Calculations on an N atom (bonded to 2 C and Si, and to Hf of the surface) of intact adsorbed SiH3(NiPr2) on clean monoclinic HfO₂(1̄11) surface (adsorbed at an areal density of 0.76/nm²) with r2SCAN+rVV10 (remark: at best metastable, as a reacted form is lower) yield a shortest bond length N-C of 1.50 Å, a longest bond length N-C of 1.51 Å, a bond length N-Si of 1.86 Å, a bond length N-Hf (to the surface) of 2.49 Å and a height above the adsorbate-free surface's top heavy atom of 1.6 Å. With r2SCAN+rVV10, we obtain for an N atom (bonded to 2 C and Hf) of intact adsorbed Hf(NMe2)4 on adsorbate-free cubic-phase TaN(100) with structural distortion (adsorbed at an areal density of 0.65/nm²) (remark: the thin slab distorts; the surface is metastable, as it has a lower form) a shortest bond length N-C of 1.44 Å, a longest bond length N-C of 1.45 Å, a bond length N-Hf of 2.06 Å and a height above the adsorbate-free surface's top heavy atom of 4.1 Å. Calculations on an N atom (in C6H18HfN3; bonded to 2 C and Hf, and to Ti of the surface; one of 2 alike) of reacted HfCp(NMe2)3 (split into C6H18HfN3 (on Si and Ti) and C5H5 (on Ti)) on clean C54 TiSi₂(001) surface (adsorbed at an areal density of 0.64/nm²) with r2SCAN+rVV10 (remark: the thin slab distorts; the surface is metastable, as it has a lower form; other products may be lower) yield a shortest bond length N-C of 1.47 Å, a longest bond length N-C of 1.48 Å, a bond length N-Hf of 2.22 Å, a bond length N-Ti (to the surface) of 2.21 Å and a height above the adsorbate-free surface's top heavy atom of 2.3 Å. Calculations on an N atom (in C8H21N2Si; bonded to 2 C and Si) of reacted SiH2(NEt2)2 (split into C8H21N2Si (on W) and H (on W)) on bare W(110) surface (adsorbed at an areal density of 0.67/nm²) with r2SCAN+rVV10 (remark: other products may be lower) yield a shortest bond length N-C of 1.46 Å, a longest bond length N-C of 1.47 Å, a bond length N-Si of 1.72 Å and a height above the adsorbate-free surface's top heavy atom of 3.6 Å. With r2SCAN+rVV10, we obtain for an N atom (in C6H14NSi; bonded to 2 C and Si) of reacted SiH3(NiPr2) (split into C6H14NSi (on Pd) and 3 × H (on Pd)) on bare Pd(111) surface (adsorbed at an areal density of 0.95/nm²) (remark: other products may be lower) a shortest bond length N-C of 1.48 Å, a longest bond length N-C of 1.49 Å, a bond length N-Si of 1.69 Å and a height above the adsorbate-free surface's top heavy atom of 3.3 Å. Calculations on an N atom (in C6H18N3Zr; bonded to 2 C and Zr; one of 3 alike) of the adsorbed product of the step Ge-H* + Zr(NMe2)4 → Ge-Zr(NMe2)3* + HNMe2 on Ge(100)-(2×1), with one H on each dimer atom (coverage 0.78 per nm²) with r2SCAN+rVV10 (remark: the product may have lower forms) yield a shortest bond length N-C of 1.44 Å, a longest bond length N-C of 1.45 Å, a bond length N-Zr of 2.02 Å and a height above the adsorbate-free surface's top heavy atom of 3.6 Å. With r2SCAN+rVV10, we obtain for an N atom (in C6H18N3Ti; bonded to 2 C and Ti, and to Si of the surface; one of 2 alike) of reacted Ti(NMe2)4 (split into C6H18N3Ti (on N and Si) and C2H6N (on Si)) on clean (0001) surface of β-Si₃N₄ (adsorbed at an areal density of 0.67/nm²) (remark: the surface is metastable, as it has a lower form; other products may be lower) a shortest bond length N-C of 1.48 Å, a longest bond length N-C of 1.49 Å, a bond length N-Ti of 2.41 Å, a bond length N-Si (to the surface) of 1.78 Å and a height above the adsorbate-free surface's top heavy atom of 1.3 Å.